Task: estimate the HSE06 on r²SCAN geometries result for an O atom (bonded to 2 In and 2 Zn; 3.20 Å from the defect) at interstitial H (charge -1; as a hydroxyl; nearest metals Zn at 2.5 Å, Ga at 2.6 Å, Zn at 2.6 Å, Ga at 2.8 Å and In at 2.8 Å) in melt-quenched amorphous InGaZnO₄ (quench rate 270 K/ps) (remark: such values missed their lab check; a learned potential made the glass; it may ionize in a larger cell; metals trap two of the electrons, and in HSE06 such forms are almost never as stable as charge +1; the sign means little, as η is near 1).
Answer: quadrupole coupling C_Q of ¹⁷O 2.16 MHz